A vacancy–N defect pair (VB–NB) in hexagonal BN (at the measured lattice, charge 0, spin 1/2, about Cs symmetry, nucleus: B with 3 N at 1.38 to 1.55 Å, 3.7 Å from the atom with the most spin) was studied in HSE06 hybrid DFT, where its nuclear quadrupole coupling constant of ¹¹B equals 2.91 MHz, its quadrupolar asymmetry parameter η_Q equals 0.85, its local spin population from Voronoi analysis equals 0.010 electrons, its spin-up minus spin-down s occupation in the atom's PAW sphere equals 0.001 electrons and its l = 1 component of the spin population in the atom's PAW sphere equals 0.005 electrons.